Computed values

According to HSE06 on r2SCAN geometries, an O atom (bonded to 4 In; 3.48 Å from the defect) at an O vacancy holding two H (charge +2; as one H on metal and a hydroxyl; the missing O was bonded to 2 In and 2 Zn; nearest metals In at 2.1 Å, Zn at 2.1 Å, Zn at 2.4 Å, In at 2.8 Å and Zn at 3.0 Å) in amorphous In-Zn oxide (In:Zn = 1:2) (remark: such values missed their lab check; a learned potential made the glass) has a ¹⁷O C_Q of 2.06 MHz.

At the optB88-vdW//rev-vdW-DF2 level, SiH$_{4}$* + Cl* → SiH$_{3}$* + HCl* on Ir(111) predosed to 7.8 Cl per nm² (1.03 nm² cell) (remark: the same calculation in rev-vdW-DF2 missed its lab check on clean surfaces' barriers; a pose with a barely broken bond is lower; an adsorbed state may be short-lived; only a state on top of the layer, and a chemisorbed one may have been missed; it may split as it lands; the search may have missed a lower arrangement of the layer; only an estimate, as no saddle converged; the top lies below the separated reactants or products) shows an activation barrier with respect to the separately adsorbed reactants of -0.33 eV.

According to ωB97X-D3(BJ), the reactant complex of the gas-phase ligand exchange Cu(P(CH3)3)(acac) + BH3 → CuH(P(CH3)3) + BH2OC(CH3)(CHC(CH3)(O)) (singlet; acac: acetylacetonate) has an interatomic distance R(Cu-O) for the bond cleaved during the reaction of 1.95 Å, a Mayer bond order for the copper–oxygen bond that undergoes cleavage in the reaction of 0.64, an interatomic distance R(B-H) for the bond cleaved during the reaction of 1.22 Å, a Mayer bond order for the boron–hydrogen bond that undergoes cleavage in the reaction of 0.88, a separation of the copper and hydrogen atoms between which the reaction forms a bond of 2.78 Å and a bond order (Mayer) of the Cu–H bond formed on going from reactants to products of 0.00.

According to r2SCAN+rVV10 on rescaled r2SCAN geometries, Br trapped at a vacancy of Ru in RuSi [Pm-3m] (Br next to 8 Si and 4 Ru) (remark: not checked against measurements; the small cell strains the interstitial, raising its energy) has a vacancy trapping energy of interstitial bromine neglecting zero-point energy (positive when trapping is favorable) of 5.12 eV and a zero-point-corrected vacancy binding energy E$_{bind}$ of interstitial Br (ZPE from r2SCAN, positive when binding is favorable) of 5.13 eV.

According to TASK on r2SCAN geometries, Mg-doped GaAlAs$_{2}$ (P-4m2, 6.25% of Al sites substituted, 6.8×10²⁰ cm⁻³) (ordered alloy, periodic array of neutral dopants, at the undoped r2SCAN lattice, no spin-orbit coupling) (remark: the same calculation in HSE06 missed its lab check) has a m$_{opt}$ (pristine host, rigid-band model, equal hole density) of 0.479 m0 and an unscreened ħω_p (undoped host, rigid bands, same hole concentration) of 1.40 eV.

At the r²SCAN level, a •N≡Ga3 dangling bond with an added Cl, near the interface of Si$_{3}$N$_{4}$ on polar-face Al$_{0.25}$Ga$_{0.75}$N (1.0 Å into the Al0.25Ga0.75N from interface 2, the N face, (000-1), of Al0.25Ga0.75N against Si3N4) (remark: one site in one model; the site was built around H, so may be tight; a lower structure may be missing; the passivant also bonds to other atoms; not checked against measurements) shows a detachment energy of chlorine as a free atom, with the charge state staying at 0 of 0.33 eV and an E$_{bind}$(Cl) (relative to the isolated atom, ε$_{F}$ at the VBM of Al$_{0.25}$Ga$_{0.75}$N, positive if exothermic) of 1.11 eV.

According to rev-vdW-DF2, the reaction Mo(N(CH3)2)4* + H* → Mo(N(CH3)2)3* + HN(CH3)2* on Mo/Si-terminated tetragonal MoSi2(110) (remark: the saddle is only one stage's, and another may be higher; DFT didn't follow the whole path) has a transition-state Mo–N bond length for the bond being broken of 2.42 Å, a N-H separation at the saddle point for the nascent bond of 1.39 Å, an absolute value of the transition-state imaginary frequency, frozen slab of 1094 cm^-1, a net atomic Bader charges summed over the adsorbate in the transition state of -0.41 e and a ΔZPE‡ (forward) of 0.01 eV.

At the r2SCAN with a full core hole level, an O atom (neighbours Zn at 1.97 Å (which has 4 O), In at 2.07 Å (5 O), Zn at 2.08 Å (5 O)) in amorphous ternary oxide containing indium and zinc in a mole ratio of 1 to 5 (defect-free, quenched sample 6, 1 eV broadening, energy scale calibrated to ZnO's measured peak) (remark: such values missed their lab check; a learned potential made the glass) shows an O K-edge absorption onset at a cross section of 0.25 Mb of 531.17 eV, an O K-edge XAS centroid (528–548 eV) of 538.07 eV, a position of the 1st of 3 absorption peaks at the O K edge of 533.6 eV, a hν at the 2nd of 3 O K-edge absorption maxima of 538.0 eV and an O K-edge absorption peak energy (3rd of 3 peaks) of 546.4 eV.